First-principles data

With PBE0-D3(BJ), we obtain for gaseous InPh3 a In-C distance (centre to ligand) of 2.144 Å, an intrinsic atomic orbital charge on the central In of 0.88 e and a Bader charge on the central In of 1.27 e. Calculations on an In atom (bonded to 5 O at 2.08 to 2.29 Å) in amorphous In-Ga mixed oxide with a molar In-to-Ga ratio of 2:1 (defect-free, quenched sample 1) with LAK on r2SCAN geometries (remark: such values missed their lab check, which had only other elements; a learned potential made the glass) yield a quadrupole coupling C_Q of ¹¹⁵In of -195 MHz. Calculations on the reaction [C4H9O3P]H* + Hf(NMe2)4 → [C4H9O3P]Hf(NMe2)3* + HNMe2 (Hf(NMe2)4 = tetrakis(dimethylamido)hafnium) at a full inhibitor layer of butylphosphonic acid (bound by BuPO3H2 → PC4H10O3* + ½ H2; 5.6 per nm²) on clean (100) surface of TiN (1.78 nm² cell, gas at 10 Pa) with transition-state theory on r2SCAN+rVV10 (remark: not checked against measurements; from a constrained structure, not a true saddle; its electronic state is in doubt; the final products' energy is unknown; with estimated vibrations) yield a log10 of the net rate per site in s⁻¹, ignoring competing reactions (150 °C) of -77.6, a log10 of the net rate per site in s⁻¹, ignoring competing reactions (250 °C) of -64.2 and a log10 of the net rate per site in s⁻¹, ignoring competing reactions (350 °C) of -55.0. With harmonic transition-state theory on RPBE//rev-vdW-DF2, we obtain for the reaction Ti(CH3)I3* → TiI3* + CH3* on Al-terminated γ-TiAl(110) (remark: may include the slab's own magnetism) a log10 of the forward rate constant in s⁻¹ (200 °C) of 9.3, a log10 of the forward rate constant in s⁻¹ (300 °C) of 10.1, a log10 of the forward rate constant in s⁻¹ (400 °C) of 10.7 and a log10 of the backward rate constant in s⁻¹ (300 °C, per site at unit coverages) of 8.0.